First-principles data

With DFT-LDA, we obtain for CaTc2O8 (P-3m1) (remark: without LO-TO splitting) a highest phonon wavenumber at q = 0 (without LO–TO splitting) of 956 1/cm.
Calculations on rhombohedral Mo2VTiO6 (R3, no. 146) (+3.6% equibiaxial strain in (0001)) with GAM yield a magnetic moment per atom of 0.52 μB per atom.
With r²SCAN, we obtain for trigonal LaCsSe2O8 (P-3m1, no. 164) (in the CsLaS2O8 lattice) an ε(0) of 6.4.
With GGA-PBEsol, we obtain for KNaBa2Br6 (R3) (+1.5% biaxial strain in the (0001) plane, other dimensions held) a strain energy of 1.962 meV/atom and an average in-plane stress (σ_xx + σ_yy)/2 (tensile > 0) of 0.529 GPa.
Calculations on tetragonal AlCa2LiO4 (I-42m, no. 121) with DD-r2SCANH yield a calculated direct band gap of 7.222 eV.
With DFT-LDA, we obtain for trigonal Y3SbBi2 (P-3m1, no. 164) an E_form of -1.08 eV atom⁻¹.
With N12, we obtain for cubic RuMo2 (Fd-3m, no. 227) an E_form of 0.35 eV atom⁻¹.
With GGA-PBEsol, we obtain for cubic AuSr2As (Fm-3m, no. 225) (remark: without LO-TO splitting) a highest phonon wavenumber at q = 0 (without LO–TO splitting) of 128 1/cm.
With PBEsol+D3, we obtain for orthorhombic Cd3MgSe2Te2 (Cmm2, no. 35) an atomic volume of 29.6 A^3/atom.
With mTASK, we obtain for Sr3GaPO3 (P63/mmc) (remark: doubtful) a directional harmonic mean hole mass ⟨1/m_h*⟩⁻¹ of 1.083 m_0.
Calculations on tetragonal Al4Ag (I4/m, no. 87) with r²SCAN yield a density of states within about 0.2 eV of the Fermi energy of 0.324 states/eV per atom.
Calculations on tetragonal Ir2HfSi2 (I4/mmm, no. 139) (in the HfNi2Si2 lattice) with r²SCAN yield a mean nearest-neighbour distance of 2.345 Å and an average distance from the Ir site to its 4 nearest neighbors of 2.288 Å.
Calculations on trigonal Ga3Ca3Ge2SbO14 (P321, no. 150) with SG4 yield a directional harmonic mean hole mass ⟨1/m_h*⟩⁻¹ of 4.676 m_0.
With GGA-PBEsol, we obtain for Cd4ZnTe5 (R3m) a directional harmonic mean hole mass ⟨1/m_h*⟩⁻¹ of 0.148 m_0.
Calculations on W5Al (P4/mmm) with PET-OMat-S (machine-learned potential) (remark: without LO-TO splitting) yield a highest phonon wavenumber at q = 0 (without LO–TO splitting) of 326 1/cm.
With HSE, we obtain for tetragonal SnAuNi (I4/mmm, no. 139) (uniaxial strain ε = -0.75% along [100]) an atomic volume of 17.2 A^3/atom.
Calculations on tetragonal ScLaSb (P4/nmm, no. 129) with DFT-LDA yield a density of states within about 0.4 eV of the Fermi energy of 1.254 states/eV per atom.
Calculations on tetragonal AgLa5 (P4/mmm, no. 123) (+1% equibiaxial strain in (110)) with GGA-PBEsol yield a frequency of the lowest Γ-point optical mode (negative values denote imaginary frequencies) of 39.83 1/cm.
Calculations on monoclinic cadmium orthogermanate (C2/m, no. 12) with DFT-LDA yield a calculated direct band gap of 0.688 eV.
With N12, we obtain for cubic AlNiGe (F-43m, no. 216) (P = 16 GPa) (remark: without LO-TO splitting) a highest phonon wavenumber at q = 0 (without LO–TO splitting) of 352 1/cm.
Calculations on NbRuAl2 (P4/mmm) with GGA-PBEsol yield a C13 of 130.1 GPa, a C33 of 245.8 GPa, a C44 of 122.2 GPa, a direction-averaged Drude plasma frequency of 5.467 eV, a free-carrier plasma energy in the ab plane of 5.483 eV and an ω_p ∥ c of 5.436 eV.
Calculations on Cd2Zn3O5 (R3m) with r²SCAN (remark: without LO-TO splitting) yield a highest phonon wavenumber at q = 0 (without LO–TO splitting) of 588 1/cm.
Calculations on VNbMoP3 (R3) with RPA@r2SCAN yield an E_form of -0.84 eV atom⁻¹.
With GGA-PBEsol, we obtain for NaTlI2 (R3m) an ε(0) of 12.6.